Relaxed structures from a DFT study of In on Si's site next to interstitial Li in Si (Fd-3m)

They can include metastable forms, forms that only their symmetry keeps from distorting, and reference structures, such as a clean host or a free molecule. Many lattices were held, and may come from another functional. Learned potentials proposed many of the starting structures, and made any amorphous part.

A supercell with the defect (1 In, 1 Li and 63 Si atoms), relaxed in r2SCAN:
65
Lattice="10.8884 0 0 0 0 10.8885 0 -10.8885 0" pbc="T T T"
Si 3.477 -7.551 0.607
Si 0.615 -4.689 0.606
Si 0.687 -10.199 0.682
Si 6.138 -10.221 0.686
Si 8.856 -7.48 0.682
Li 3.361 -4.807 0.725
Si 6.142 -4.761 0.676
Si 3.406 -2.024 0.677
Si 8.834 -2.028 0.686
Si 4.789 -8.86 2.024
Si 7.49 -6.128 2.043
Si 10.194 -3.377 2.023
Si 2.039 -0.676 2.044
Si 7.488 -0.678 2.039
Si 10.164 -8.891 2.05
Si 4.827 -3.34 2.084
In 1.918 -6.247 2.166
Si 3.401 -10.199 3.395
Si 8.823 -10.232 3.405
Si 6.121 -7.485 3.401
Si 8.856 -4.765 3.395
Si 0.681 -2.045 3.401
Si 6.164 -2.002 3.429
Si 3.479 -4.687 3.468
Si 0.504 -7.662 3.58
Si 2.035 -8.892 4.808
Si 7.486 -8.843 4.76
Si 4.79 -6.108 4.776
Si 10.163 -6.131 4.809
Si 2.059 -3.377 4.776
Si 7.498 -3.408 4.764
Si 4.758 -0.668 4.764
Si 10.212 -0.681 4.76
Si 0.68 -10.232 6.149
Si 6.124 -10.205 6.121
Si 3.402 -7.479 6.116
Si 8.822 -7.486 6.149
Si 0.687 -4.764 6.116
Si 6.138 -4.77 6.136
Si 3.396 -2.028 6.136
Si 8.85 -2.042 6.121
Si 4.759 -8.848 7.474
Si 10.212 -8.843 7.485
Si 2.039 -6.128 7.481
Si 7.488 -6.121 7.484
Si 4.773 -3.394 7.477
Si 10.207 -3.407 7.474
Si 2.045 -0.678 7.484
Si 7.491 -0.676 7.48
Si 3.398 -10.219 8.834
Si 8.85 -10.205 8.846
Si 6.163 -7.511 8.808
Si 3.406 -4.761 8.828
Si 8.836 -4.768 8.834
Si 0.656 -2.003 8.809
Si 6.128 -2.039 8.842
Si 0.681 -7.485 8.85
Si 4.824 -6.168 10.146
Si 1.999 -3.342 10.147
Si 2.059 -8.86 10.183
Si 7.498 -8.849 10.212
Si 10.195 -6.108 10.182
Si 7.492 -3.393 10.198
Si 4.773 -0.674 10.198
Si 10.206 -0.669 10.212

A supercell with the defect (1 In, 1 Li and 63 Si atoms), relaxed in HSE06:
65
Lattice="10.8884 0 0 0 0 10.8885 0 -10.8885 0" pbc="T T T"
Si 3.478 -7.55 0.605
Si 0.617 -4.689 0.606
Si 0.687 -10.199 0.681
Si 6.137 -10.222 0.685
Si 8.856 -7.48 0.681
Li 3.366 -4.807 0.735
Si 6.142 -4.76 0.677
Si 3.407 -2.025 0.678
Si 8.833 -2.029 0.685
Si 4.79 -8.86 2.022
Si 10.162 -8.893 2.049
Si 7.49 -6.128 2.043
Si 10.195 -3.377 2.022
Si 2.039 -0.676 2.043
Si 7.488 -0.679 2.037
Si 4.829 -3.338 2.084
In 1.918 -6.248 2.167
Si 3.4 -10.199 3.394
Si 8.821 -10.233 3.405
Si 6.121 -7.485 3.4
Si 8.856 -4.766 3.394
Si 0.681 -2.046 3.4
Si 6.165 -2.002 3.431
Si 3.48 -4.687 3.468
Si 0.501 -7.665 3.582
Si 2.035 -8.893 4.809
Si 7.485 -8.842 4.759
Si 4.79 -6.108 4.775
Si 10.162 -6.131 4.809
Si 2.059 -3.376 4.775
Si 7.499 -3.409 4.764
Si 4.757 -0.668 4.764
Si 10.212 -0.681 4.759
Si 0.679 -10.233 6.15
Si 6.123 -10.204 6.121
Si 3.401 -7.478 6.115
Si 8.821 -7.487 6.15
Si 0.688 -4.765 6.115
Si 6.137 -4.77 6.137
Si 3.396 -2.029 6.136
Si 8.85 -2.043 6.122
Si 4.758 -8.847 7.474
Si 10.212 -8.843 7.485
Si 2.039 -6.127 7.482
Si 7.488 -6.12 7.485
Si 4.773 -3.393 7.477
Si 10.208 -3.408 7.474
Si 2.046 -0.679 7.485
Si 7.491 -0.675 7.479
Si 3.398 -10.219 8.835
Si 8.849 -10.206 8.846
Si 0.681 -7.485 8.85
Si 6.163 -7.512 8.809
Si 3.406 -4.761 8.83
Si 8.835 -4.768 8.835
Si 0.656 -2.004 8.81
Si 6.127 -2.039 8.841
Si 4.825 -6.166 10.146
Si 2.002 -3.342 10.147
Si 2.059 -8.859 10.182
Si 7.498 -8.849 10.212
Si 10.196 -6.107 10.182
Si 7.492 -3.392 10.197
Si 4.773 -0.674 10.197
Si 10.206 -0.669 10.212

A supercell with the defect (1 In, 1 Li and 63 Si atoms), relaxed in PBEsol:
65
Lattice="10.8884 0 0 0 0 10.8885 0 -10.8885 0" pbc="T T T"
Si 3.473 -7.542 0.61
Si 0.624 -4.692 0.609
Si 0.689 -10.198 0.68
Si 6.137 -10.222 0.686
Si 8.856 -7.477 0.68
Li 3.36 -4.807 0.725
Si 6.139 -4.761 0.677
Si 3.405 -2.027 0.677
Si 8.833 -2.029 0.686
Si 4.789 -8.858 2.021
Si 10.161 -8.893 2.045
Si 7.489 -6.128 2.043
Si 10.197 -3.377 2.021
Si 2.039 -0.677 2.043
Si 7.488 -0.678 2.04
Si 4.829 -3.338 2.083
In 1.91 -6.255 2.176
Si 3.402 -10.197 3.391
Si 8.823 -10.232 3.406
Si 6.121 -7.485 3.401
Si 8.857 -4.764 3.392
Si 0.682 -2.046 3.401
Si 6.166 -2.001 3.433
Si 3.477 -4.69 3.459
Si 0.494 -7.672 3.589
Si 2.039 -8.894 4.81
Si 7.487 -8.842 4.76
Si 4.79 -6.105 4.773
Si 10.161 -6.128 4.81
Si 2.062 -3.377 4.773
Si 7.5 -3.41 4.765
Si 4.756 -0.667 4.764
Si 10.214 -0.68 4.76
Si 0.68 -10.232 6.15
Si 6.124 -10.204 6.121
Si 3.402 -7.475 6.113
Si 0.691 -4.764 6.113
Si 6.137 -4.77 6.137
Si 3.396 -2.029 6.137
Si 8.851 -2.042 6.121
Si 8.822 -7.487 6.15
Si 4.757 -8.846 7.472
Si 10.212 -8.842 7.485
Si 2.039 -6.127 7.483
Si 7.489 -6.12 7.485
Si 4.772 -3.394 7.478
Si 10.209 -3.409 7.472
Si 2.046 -0.677 7.485
Si 7.491 -0.675 7.479
Si 3.399 -10.219 8.836
Si 8.85 -10.205 8.845
Si 6.165 -7.514 8.806
Si 3.406 -4.76 8.832
Si 8.836 -4.767 8.835
Si 0.653 -2.002 8.806
Si 6.128 -2.039 8.842
Si 0.681 -7.485 8.851
Si 4.826 -6.168 10.145
Si 1.998 -3.341 10.145
Si 2.061 -8.857 10.183
Si 7.498 -8.849 10.213
Si 10.197 -6.106 10.183
Si 7.492 -3.394 10.199
Si 4.773 -0.675 10.198
Si 10.206 -0.669 10.213

A supercell with the defect (1 In, 1 Li and 63 Si atoms), relaxed in RPBE:
65
Lattice="10.8884 0 0 0 0 10.8885 0 -10.8885 0" pbc="T T T"
Si 3.477 -7.544 0.606
Si 0.621 -4.688 0.606
Si 0.689 -10.198 0.679
Si 6.138 -10.221 0.685
Si 8.857 -7.477 0.68
Li 3.356 -4.811 0.729
Si 6.141 -4.76 0.675
Si 3.407 -2.025 0.675
Si 8.833 -2.028 0.685
Si 4.79 -8.858 2.021
Si 10.158 -8.897 2.045
Si 7.49 -6.127 2.042
Si 10.197 -3.376 2.021
Si 2.039 -0.677 2.042
Si 7.487 -0.679 2.039
Si 4.831 -3.336 2.081
In 1.903 -6.262 2.188
Si 3.403 -10.197 3.391
Si 8.821 -10.234 3.406
Si 6.122 -7.484 3.4
Si 8.857 -4.764 3.391
Si 0.682 -2.045 3.4
Si 6.166 -2.001 3.433
Si 3.483 -4.684 3.463
Si 0.482 -7.685 3.602
Si 2.04 -8.896 4.813
Si 7.486 -8.841 4.76
Si 4.791 -6.106 4.773
Si 10.158 -6.127 4.813
Si 2.061 -3.376 4.773
Si 7.5 -3.41 4.764
Si 4.756 -0.667 4.764
Si 10.214 -0.681 4.76
Si 6.124 -10.204 6.121
Si 3.403 -7.475 6.113
Si 0.692 -4.763 6.113
Si 6.139 -4.769 6.137
Si 3.397 -2.028 6.137
Si 8.851 -2.042 6.121
Si 0.68 -10.234 6.151
Si 8.82 -7.486 6.152
Si 4.758 -8.846 7.472
Si 10.212 -8.842 7.485
Si 2.04 -6.127 7.482
Si 7.487 -6.12 7.487
Si 4.773 -3.393 7.477
Si 10.209 -3.409 7.472
Si 2.046 -0.679 7.487
Si 7.491 -0.675 7.479
Si 3.399 -10.218 8.834
Si 8.85 -10.205 8.845
Si 6.164 -7.513 8.807
Si 3.407 -4.76 8.83
Si 8.837 -4.767 8.834
Si 0.653 -2.002 8.807
Si 6.128 -2.038 8.841
Si 0.682 -7.484 8.85
Si 4.826 -6.166 10.144
Si 2 -3.34 10.144
Si 2.061 -8.857 10.183
Si 7.498 -8.849 10.213
Si 10.198 -6.106 10.183
Si 7.493 -3.392 10.197
Si 4.774 -0.674 10.197
Si 10.206 -0.669 10.213
